{"compound": "the reaction MoO2I2* → MoO2I* + I* on Mo(321) precovered with 10.8 H per nm²", "system": "1.11 nm² cell", "method": "harmonic transition-state theory on rev-vdW-DF2", "remark": "this method missed its lab check on clean surfaces' barriers; the layer rearranges into a higher form than its reference, and a lower one may exist; may be too fast, as any rise to the separated fragments isn't counted", "log₁₀ of the reaction probability per gas-surface collision at 300 °C, without blocking by the layer": 0.0}
{"compound": "the reaction Ru(C6H6)(chd)* → Ru(cyclo[CH2CHCHCHCHCH])(C6H6)* + H* on Ru(10-15) precovered with 5.9 O per nm²", "system": "1.69 nm² cell, chd: 1,3-cyclohexadiene", "method": "harmonic transition-state theory on r2SCAN+rVV10//rev-vdW-DF2", "remark": "the same calculation in rev-vdW-DF2 missed its lab check on clean surfaces' barriers; the barrier may be far too high, as the path may not begin at the reactant's lowest pose; the layer rearranges into a higher form than its reference, and a lower one may exist; the search may have missed a lower arrangement of the layer; the barrier may be too low, as DFT didn't follow the whole path; may be too fast, as any rise to the separated fragments isn't counted", "log₁₀ of the reaction probability per gas-surface collision at 300 °C, without blocking by the layer": 0.0}
{"compound": "the reaction Al(CH3)3* → Al(CH3)2* + CH3* on Rh(111) precovered with 1.3 hfac per nm²", "system": "1.57 nm² cell, hfac: hexafluoroacetylacetonate", "method": "harmonic transition-state theory on RPBE//rev-vdW-DF2", "remark": "may be too fast, as any rise to the separated fragments isn't counted", "log₁₀ of the reaction probability per gas-surface collision at 300 °C, without blocking by the layer": -0.6}
{"compound": "reaction Ir(EtCp)(chd)* → Ir(cyclo[C(CHCH3)CHCHCHCH])(chd)* + H* on Ir(211) precovered with 1.6 (EtCp) per nm²", "system": "1.82 nm² cell, chd: 1,3-cyclohexadiene", "method": "harmonic transition-state theory on r2SCAN+rVV10//rev-vdW-DF2", "remark": "the same calculation in rev-vdW-DF2 missed its lab check on clean surfaces' barriers; may be too fast, as any rise to the separated fragments isn't counted", "log₁₀ of the reaction probability per gas-surface collision at 300 °C, without blocking by the layer": 0.0}